First-principles data

crystal & symmetry & method & result \\
\hline
aluminium thiophosphate (AlPS₄) & I222, No. 23 & HSE06@PBE & theoretical band gap 3.38 eV \\
Pb2TiSnO6 & P4/mmm & GGA-PBE & mean electron mass 0.30 electron masses \\